formula  symmetry  functional  electronic mean free path ℓ at T = 300 K [nm]
Mo2NbTaC2N2  #25  phonons alone in r2SCAN, at 300 K  18.8
Ti4CsGe4Te4  #65  phonons alone in PBEsol, at 300 K  11.4